Simulation summary

| Crystal | Case | Theory | Remark | Result |
|---|---|---|---|---|
| reaction Si(SiH₃)₂(OH)-SiH₃ + H2O (Si-Si cleavage, aqueous, Si cluster model) | 2 additional explicit water molecules, pure water, associative pathway, not the lowest one found | PBE0-D3(BJ)/SMD//B3LYP-D4 | this method missed its lab check | free energy of activation ΔG_act (25 °C, max. rise from reactants or any prior minimum) 118.2 kJ/mol |
| the aqueous cleavage of the Si-Si bond of SiH2(OH)-Si(SiH3)2GeH3 (a cluster model of SiGe) by water | 3 further explicit waters, in pure water, direct path with no adduct | ωB97M-V/SMD//B3LYP-D4 | this method missed its lab check | free energy of activation ΔG_act (25 °C, max. rise from reactants or any prior minimum) 77.0 kJ/mol; log10 of the pseudo-first-order Eyring rate constant per bond in s⁻¹ at 25 °C in pure water -0.7 |
| Si-C bond scission in Si(OH)₃-CH₃ (low-k SiCOH cluster model) by aqueous F⁻ in the presence of NH₄⁺ | 3 additional explicit water molecules, 1 M preassociated etchant, associative pathway | PBE0-D3(BJ)/SMD//B3LYP-D4 | this method missed its lab check | free energy of activation ΔG_act (25 °C, max. rise from reactants or any prior minimum) 161.6 kJ/mol; log10 of the Eyring rate constant per bond (s⁻¹) at 25 °C and 1 M preassociated etchant -15.5 |
| cleavage of the Ge–H bond in the germanium cluster model GeH(GeH₃)₂–H by HF in aqueous solution | direct reaction in 1 M etchant without forming an adduct, 2 extra explicit solvent waters | r2SCAN-D4/SMD//B3LYP-D4 | this method missed its lab check; ωB97M-V's barriers for Ge and SiGe are far above those from measured etch rates | free energy of activation ΔG_act (25 °C, max. rise from reactants or any prior minimum) 136.1 kJ/mol; log10 of the per-bond transition state theory rate in s⁻¹ at 25 °C in 1 M etchant -11.0 |
| the aqueous cleavage of the Si-N bond of Si(NH2)3-NHSi(CH3)3 (a cluster model of SiCN) by acid hydrolysis with H3O⁺ | 3 further explicit waters, etchant at 1 mol/L, an alternative to the lowest path found, associative path | ωB97M-V/C-PCM//B3LYP-D4 | this method missed its lab check; the vibrations don't confirm a saddle; ωB97M-V's Si-N barriers are far below those from measured etch rates | free energy of activation ΔG_act (25 °C, max. rise from reactants or any prior minimum) 39.9 kJ/mol |
| bond-cleaving attack of HF, accompanied by H₃PO₄, on the Si–N bond of the Si3N4 cluster model Si(NHSiH₃)₂(OH)-NHSiH₃ in water | 3 further explicit waters, etchant at 1 mol/L, its parts already together, a second alternative to the lowest path found, associative path | LC-ωPBE-D3(BJ)/SMD//B3LYP-D4 | this method missed its lab check; ωB97M-V's Si-N barriers are far below those from measured etch rates | free energy of activation ΔG_act (25 °C, max. rise from reactants or any prior minimum) 49.6 kJ/mol |
| attack of OH⁻ in water that splits the Si–O bond of the anionic borosilicate glass model cluster [SiF₃–OB(OH)₃]⁻ | microsolvated by 3 additional waters, etchant at 1 mol L⁻¹, second alternative to the lowest-energy path found, associative mechanism | r2SCAN-D4/SMD//B3LYP-D4 | this method missed its lab check; continuum solvation is poor at so high a charge | free energy of activation ΔG_act (25 °C, max. rise from reactants or any prior minimum) 60.6 kJ/mol |
| aqueous cleavage of the Si-P bond of SiH2(OH)-PH2 (a cluster model of phosphorus-doped silicon) by water | neat H₂O, associative path, 3 added explicit H₂O | ωB97M-V/SMD//B3LYP-D4 | this method missed its lab check | free energy of activation ΔG_act (25 °C, max. rise from reactants or any prior minimum) 99.1 kJ/mol; log10 of the pseudo-first-order Eyring rate constant per bond in s⁻¹ at 25 °C in pure water -4.6 |
| hydrolysis of the Ga–P bond in the GaP cluster model GaCl₂(H₂O)-PH₂ by H2O in aqueous solution | hydrolysis pathway, in pure water, 3 extra water molecules treated explicitly | LC-ωPBE-D3(BJ)/SMD//B3LYP-D4 | this method missed its lab check; the metal has fewer neighbors than in many solids, so may react far more easily than its film; the metal may hold too few waters; ωB97M-V's barriers on metals are below measured ones | free energy of activation ΔG_act (25 °C, max. rise from reactants or any prior minimum) 48.3 kJ/mol; log10 of the pseudo-first-order Eyring rate constant per bond in s⁻¹ at 25 °C in pure water 4.3 |
| aqueous cleavage of the Si-O bond of Si(OSi(OH)3)(OH)2-OSi(OH)3 (a cluster model of SiO2) by HF | associative pathway, 3 additional explicit waters, etchant concentration 1 mol/L | ωB97M-V/SMD//B3LYP-D4 | this method missed its lab check | free energy of activation ΔG_act (25 °C, max. rise from reactants or any prior minimum) 49.5 kJ/mol; log10 of the per-bond transition state theory rate in s⁻¹ at 25 °C in 1 M etchant 4.1; log10 of the bimolecular Eyring rate constant per bond (L mol⁻¹ s⁻¹, 25 °C, dilute limit) 4.1 |
| hydrolysis of the Ti–O bond in the TiO₂ cluster model Ti(OH)₃-OTi(OH)₃ by H2O in aqueous solution | hydrolysis pathway, in pure water, 3 extra water molecules treated explicitly | LC-ωPBE-D3(BJ)/SMD//B3LYP-D4 | this method missed its lab check; the metal has fewer neighbors than in many solids, so may react far more easily than its film; the metal may hold too few waters; ωB97M-V's barriers on metals are below measured ones; forms with a further bridge, which can be much lower, were left out | free energy of activation ΔG_act (25 °C, max. rise from reactants or any prior minimum) 46.4 kJ/mol; log10 of the pseudo-first-order Eyring rate constant per bond in s⁻¹ at 25 °C in pure water 4.7 |
| the aqueous cleavage of the Ge-H bond of Ge(GeH3)2F-H (a cluster model of germanium) by water | 3 further explicit waters, in pure water, associative path | LC-ωPBE-D3(BJ)/SMD//B3LYP-D4 | this method missed its lab check; ωB97M-V's barriers for Ge and SiGe are far above those from measured etch rates | free energy of activation ΔG_act (25 °C, max. rise from reactants or any prior minimum) 138.7 kJ/mol; log10 of the pseudo-first-order Eyring rate constant per bond in s⁻¹ at 25 °C in pure water -11.5 |
| breaking of the Ge-Sn bond in a cluster model of GeSn, Ge(OH)₃-SnH₃, on reaction with F⁻ in the aqueous phase | associative pathway, 3 additional explicit waters, etchant concentration 1 mol/L | PBE0-D3(BJ)/SMD//B3LYP-D4 | this method missed its lab check | free energy of activation ΔG_act (25 °C, max. rise from reactants or any prior minimum) 109.4 kJ/mol; log10 of the per-bond transition state theory rate in s⁻¹ at 25 °C in 1 M etchant -6.4 |
| aqueous silicon–silicon bond oxidation in the SiH(SiH₃)₂–SiH₃ cluster model of Si with peracetic acid as the oxidizer | concerted oxidation with 3 additional explicit waters, etchant concentration 1 mol L⁻¹ | r2SCAN-D4/SMD//B3LYP-D4 | this method missed its lab check | free energy of activation ΔG_act (25 °C, max. rise from reactants or any prior minimum) 67.4 kJ/mol; log10 of the per-bond transition state theory rate in s⁻¹ at 25 °C in 1 M etchant 1.0 |
| aqueous cleavage of the Hf-O bond of Hf(OH)3-OTi(OH)3 (a cluster model of doped or mixed HfO2) by H3PO4 | explicit solvation by 3 extra H2O, etchant conc. 1 M, alternate mechanism to the lowest found, via initial addition of the new ligand to the metal | LC-ωPBE-D3(BJ)/SMD//B3LYP-D4 | this method missed its lab check; rough, as a constrained structure stands in for a saddle; the metal has fewer neighbors than in many solids, so may react far more easily than its film; the metal may hold too few waters; ωB97M-V's barriers on metals are below measured ones; forms with a further bridge, which can be much lower, were left out | free energy of activation ΔG_act (25 °C, max. rise from reactants or any prior minimum) 83.7 kJ/mol |
| Si-H bond oxidation by H₂O₂ in water (SiGe cluster model Si(GeH₃)₂(SiH₃)-H) | alternative to the lowest reaction path found, via single-step oxidation, 3 extra explicit waters, c(etchant) = 1 mol/L | PBE0-D3(BJ)/SMD//B3LYP-D4 | this method missed its lab check | free energy of activation ΔG_act (25 °C, max. rise from reactants or any prior minimum) 138.8 kJ/mol |